Computed values

unsupported (100) nanosheet comprising 8 cationic layers of t-Hf0.5Zr0.5O2 (P42/nmc), indexed on a 3.6 × 3.6 × 5.2 Å cell, Hf and Zr in alternate planes, with 3 NH3 taken up on each face per 37 Å² cell by r²SCAN+rVV10 (remark: not checked against measurements) -> Bader partial charge averaged over surface oxygen atoms bridging 3 cations -1.32 e, mean bond distance from surface OH to its 3 neighbouring cations 2.43 Å, mean Bader charge qB of surface OH species shared by 3 metal centres -0.72 e